r2SCAN gives HfTi2C [Cmmm] a reflectivity at 450 nm of 44 %, a reflectivity at 550 nm of 49 %, a reflectivity at 633 nm of 55 % and a reflectivity at 650 nm of 55 %.